Simulation summary

Hg5SSeTe3 (space group R3m) / r2SCAN+SOC (remark: doubtful: it includes the strain energy of another functional's geometry) / ΔH_f -0.22 eV/atom
GdAu2Si2 (space group I4/mmm) / GGA-PBEsol / theoretical density 11.11 g/cm3 / avg. NN distance r_NN 2.571 Å / lattice constant a 4.229 Å / unit cell dimension c 10.15 Å / mean bond length between the Gd site and its 16 nearest neighbours 3.253 Å; vs observed: a = 4.244 Å (ThCr2Si2 type, X-ray powder diffraction)
Sn3N4 (space group Pnma) / r²SCAN / ΔH_f 0.26 eV/atom
NbPd (space group P4/mmm) / PBEsol+DMFT / theoretical band-gap energy 0.00 eV
La4Pd3O8 (space group I4/mmm), (001) in-plane biaxial strain of -0.8% / PBEsol+DMFT / theoretical band-gap energy 0.00 eV
RuCd2 (space group P4/mmm) / r²SCAN / magnetic moment 0.16 μB per atom
TlF (space group P4/nmm), P = 0.5 GPa / HSE / theoretical band-gap energy 3.53 eV
NaO3 (space group P2_1), uniaxial strain ε = +1% along [001] / HSE (remark: doubtful: it relaxed to a cell whose proportions differ from the given one's by over 8%) / density of states N(E) averaged over approximately E_F ± 0.2 eV 0.524 states/eV per atom / E(ε) − E(0) 0.148 meV per atom / uniaxial stress (tension positive) 0.261 GPa